{"compound": "YP3O9", "space_group": "Cc, No. 9", "system": "n-type carriers", "method": "HSE06+SOC", "thermoelectric power (TEP) at 600 K with doping of 1e+18 per cubic centimetre [uV/K]": -507, "thermoelectric power (TEP) at 600 K with doping of 1e+19 per cubic centimetre [uV/K]": -311, "thermoelectric power (TEP) at 600 K with doping of 1e+20 per cubic centimetre [uV/K]": -134}
{"compound": "D019 WIr3", "system": "temperature: 600 K", "method": "r2SCAN", "remark": "metallic, and in good metals electrons carry most of the heat; by r2SCAN, their part is 41 W/(m K) at 300 K; the lattice part leaves out scattering by electrons, so may be too high", "κph [W/mK]": 11, "κL (isotopically pure) [W/mK]": 11, "phonon thermal conductivity for a grain size of 100 nm [W/mK]": 8.9, "phononic thermal diffusivity [mm²/s]": 3.8, "CV [MJ/(m³ K)]": 2.84, "Cv-weighted anharmonic phonon linewidth as % of frequency": 0.57}
{"compound": "NH4TiOF3", "space_group": "Pma2, No. 28", "method": "r²SCAN and r²SCAN+rVV10", "remark": "has imaginary modes", "high-frequency dielectric constant": 3.18, "n": 1.78, "double refraction": 0.454, "sub-gap reflectivity R": 0.079, "clamped-ion polarisability [Å³ per formula unit]": 8.86, "highest LO frequency of the IR-active modes [1/cm]": 3450}
{"compound": "Sn3As4", "space_group": "P-43m, No. 215", "method": "r²SCAN+rVV10 and r²SCAN", "mean longitudinal optical phonon energy [meV]": 25}
{"compound": "AgInGeSe4", "space_group": "I-4, No. 82", "method": "r²SCAN+SOC", "intrinsic conductivity normalised by the relaxation time τ at 900 K [×10¹⁸ per Ω m s]": 0.0013}
{"compound": "TlCu3Se2", "space_group": "C2/m, No. 12", "method": "r²SCAN+SOC", "remark": "The undoped crystal's own electrons and holes change the coefficient by 10 μV/K or more up to 10¹⁹ per cm³ at 300 K, up to 10²⁰ at 600 K and up to 10²⁰ at 900 K, and the second set's often at heavier doping and lower temperature too. Those values, of which some even have their sign reversed, hang on the gap, and on giving electrons and holes the same relaxation time. r2SCAN usually makes a gap too narrow. HSE06 gives these bands a gap of 0.62 eV", "intrinsic Seebeck coefficient along the direction of highest electrical conductivity at room temperature [uV/K]": 156, "intrinsic Seebeck coefficient along the direction of highest electrical conductivity at 600 K [uV/K]": 62, "intrinsic Seebeck coefficient along the direction of highest electrical conductivity at 900 K [uV/K]": 25, "intrinsic Seebeck coefficient along the second most conductive axis at room temperature [uV/K]": -400, "intrinsic Seebeck coefficient along the second most conductive axis at 600 K [uV/K]": -265, "intrinsic Seebeck coefficient along the second most conductive axis at 900 K [uV/K]": -205}
{"compound": "Sr6YMn(BO3)6", "space_group": "P-1, No. 2", "method": "r²SCAN+U", "root-mean-square displacement of manganese atoms along a at 298 K [Å]": 0.068, "rms displacement u_rms of Mn along [010] at T = 298 K [Å]": 0.067, "root-mean-square displacement of manganese along the c axis at 298 K [Å]": 0.075, "root-mean-square displacement of boron atoms along a at 298 K [Å]": 0.079, "rms displacement u_rms of B along [010] at T = 298 K [Å]": 0.078, "root-mean-square displacement of boron along the c axis at 298 K [Å]": 0.079}
{"compound": "orthorhombic SrCuO2", "method": "r2SCAN", "percent expansion of the a axis for 1% volume expansion": 0.64, "per cent change in b-axis length for a unit-cell volume change of 1 per cent": 0.11, "percent change in lattice parameter c per 1% change in volume": 0.24}
{"compound": "KBePO4", "space_group": "Pna21", "method": "r2SCAN", "Froehlich coupling parameter of the electron polaron": 3.35, "electron-polaron binding energy Eb [meV]": 201, "polaron mass for electrons [m_e]": 1.2, "hole–LO-phonon Fröhlich coupling αh": 8.61, "mean longitudinal optical phonon energy [meV]": 57}
{"compound": "LaYS3", "space_group": "Pnma", "system": "at 600 K", "method": "r2SCAN", "median speed of the phonons responsible for heat conduction along the hardest heat-flow direction [km s⁻¹]": 2.1, "median τ of heat-carrying phonons along the direction of lowest κ [ps]": 4.6}
{"compound": "C7H3N2NaO6", "space_group": "P3121, No. 152", "method": "r²SCAN+rVV10", "root-mean-square displacement of sodium along the c axis at 298 K [Å]": 0.131, "root-mean-square displacement of sodium perpendicular to the c axis at 298 K [Å]": 0.128, "root-mean-square displacement of carbon along the c axis at 298 K [Å]": 0.134, "root-mean-square displacement of carbon perpendicular to the c axis at 298 K [Å]": 0.131, "root-mean-square displacement of oxygen along the c axis at 298 K [Å]": 0.182, "root-mean-square displacement of oxygen perpendicular to the c axis at 298 K [Å]": 0.197}
{"compound": "ThNI", "space_group": "P4/nmm", "system": "at 600 K", "method": "r²SCAN+rVV10", "κ-weighted median phonon group velocity for transport along the most conductive direction [km s⁻¹]": 1.9, "median lifetime of heat-carrying phonons along the direction of highest thermal conductivity [ps]": 6.6}
{"compound": "Li2AgSbS4", "space_group": "I-4, No. 82", "system": "temperature: 300 K", "method": "r2SCAN", "lattice contribution to the thermal conductivity parallel to a [W/mK]": 1.5, "lattice thermal conductivity κl in the b direction [W/mK]": 1.5, "lattice thermal conductivity along the c axis [W/mK]": 1.6}
{"compound": "orthorhombic SiP", "space_group": "Cmc21", "method": "r²SCAN+rVV10", "first moment of the normalized silicon partial phonon density of states [1/cm]": 353, "first moment of the normalized phosphorus partial phonon density of states [1/cm]": 295}
{"compound": "CuGaSeS", "space_group": "I212121, No. 24", "method": "r2SCAN", "largest linear electro-optic coefficient [pm/V]": 2.94, "(n³r)_max [pm/V]": 71.0, "largest electro-optic n³r normalised to the permittivity along the field [pm/V]": 6.63}
{"compound": "SrMn6O11", "space_group": "Cmc21, No. 36", "method": "r²SCAN+U", "single-axis rms displacement u_rms (Sr, 298 K) [Å]": 0.089, "single-axis rms displacement u_rms (Mn, 298 K) [Å]": 0.062, "single-axis rms displacement u_rms (O, 298 K) [Å]": 0.077}